First-principles data

Calculations on the complex formed by a gallium substitutional on zirconium and a hafnium substitutional on zirconium (GaZr–HfZr) in m-zirconia (charge 0, spin 1/2, about C1 symmetry, nucleus: Zr with 7 O at 2.03 to 2.28 Å, 2.28 Å from the atom with the most spin) with r2SCAN on HSE06 geometries (remark: a lower, rearranged state exists; the sign means little, as η is near 1) yield a quadrupolar coupling constant of ⁹¹Zr of -25.3 MHz.